When Ge3Te2Se (Cm, no. 8) is calculated with r²SCAN+rVV10, the mass per unit volume is 5.94 g/cc and the cohesive energy is 3.40 eV/atom.
When Hf3TiN4(01-18) (R-3m, no. 166) is calculated with r²SCAN, the surface formation energy is 1.59 J m⁻².
We ran HSE on Bi2GeO5 (Cmc21, no. 36) and found that its formation enthalpy is -1.38 eV/atom.
When CuInSe2 (P-4m2, no. 115) is calculated with HSE, the calculated Eg is 0.68 eV. In experiments on CuInSe2 (chalcopyrite, I-42d), the band gap is 1.04 eV (300 K).